First-principles data

Ti(CH3C(CH2)CH3)F3 adsorbed on Al-terminated Al3Ti(110)
functional: rev-vdW-DF2
remark: this method missed its lab check
formation energy (reference phases: Ti(s), CH₄(g), HF(g), H₂(g)): -3.37 eV

AlH(CH₂CHCH₂) adsorbate on the Al/Ni-terminated NiAl(110) facet
functional: rev-vdW-DF2
remark: this method missed its lab check
formation energy E_f with respect to solid aluminum and gaseous CH₄ and H₂: 2.13 eV

H interstitial in low-density amorphous InGaZnO₄ (5.53 g/cm³), mean over 6 sites with 2 In around the site, Fermi level at the conduction band minimum, against ½H2
functional: DFT-HSE06
remark: a learned potential made the glass; not checked against measurements
formation energy in charge state -1 (hydride configurations only for charge -1): 0.75 eV

F interstitial in amorphous Ga-Zn-O (Ga:Zn = 5:1), fluoride site at q = -1, F–Ga bond lengths 1.96 and 2.06 Å, Fermi level at the CBM, referenced to ½F₂
functional: DD-PBE0
remark: a learned potential made the glass; not checked against measurements; one site in one model
defect formation energy E^f[X^q] for q = -1: -4.50 eV

Ru vacancy (V_Ru) in amorphous Ru₇₀Ta₃₀, unweighted average over sites
functional: DFT-r2SCAN
remark: not checked against measurements; a learned potential made the glass; sites were chosen for an easy hop of the host's atom
ΔE_f relative to bulk ruthenium: 1.84 eV

CH₂ adsorbate on Ru/Si-terminated RuSi(110) in the CsCl structure
functional: rev-vdW-DF2
remark: this method missed its lab check
energy of formation from CH₄(g) and H₂(g): 1.27 eV

O(ads) on Ru(0001) predosed with C to 3.9 atoms per nm², 1.02 nm² of surface per periodic cell
functional: rev-vdW-DF2
remark: this method missed its lab check on clean surfaces; the layer rearranges into a higher form than its reference, and a lower one may exist; the search may have missed a lower arrangement of the layer
energy of formation from H₂O(g) and H₂(g): 0.09 eV
change in adsorption energy relative to the clean surface (positive = weaker binding): 0.72 eV

ring-C6 adsorbed on Al/Rh-terminated RhAl(110), ring-C6: a ring of bare carbon atoms
functional: optB88-vdW//rev-vdW-DF2
remark: the same calculation in rev-vdW-DF2 missed its lab check
energy of formation from CH₄(g) and H₂(g): 12.82 eV